Simulation summary

r2SCAN ΔSCF on HSE06 geometries run on o-phase Hf0.5Zr0.5O2(100) on an amorphous SiO2 layer, Si atom (bonded to 3 O at 1.63 to 1.70 Å and 1 Si at 2.40 Å; 1.3 Å from the defect's centre; 0.7 Å into the amorphous SiO2 from the interface) at an O vacancy (charge 0; 1.9 Å into the amorphous SiO2 from the interface) in a stack (remark: atoms' shifts narrowly missed their lab check; one small model of the interface; the alloy is an ordered stand-in; the frozen core made Si's shifts 12% too large in test molecules) finished: Si 2p binding energy shift relative to the average inside the defect-free amorphous SiO2 = -0.67 eV
HSE06 ΔSCF on r2SCAN+rVV10 geometries run on hydroxylated m-HfO2(-111) surface with terminal OH, bridging OH and H2O coverages of 2.3, 2.3 and 2.3 nm⁻², F atom (bonded to Hf of the surface; accepting an H bond from O) of reacted NF3 (split into FNO (with O from the slab, with no bond to the surface) and 2 × F (on Hf)), coverage = 0.76/nm2 (remark: not checked against measurements; other products may be lower) finished: F 1s core-level shift (CLS) from the line of F bound to N in gas-phase NF3 = -5.82 eV